Within GGA-PBEsol, WS₂ (tungsten disulfide) [Pa-3] (at 1 GPa) (remark: doubtful: it includes the strain energy of another functional's geometry) is found to have a H − H(2H, trigonal prismatic) of 668.6 meV/atom.
NbS2 [R3m] (at 8 GPa) was studied in DFT-LDA (remark: doubtful: it includes the strain energy of another functional's geometry), where its H − H(2H, trigonal prismatic) equals -17.68 meV/atom.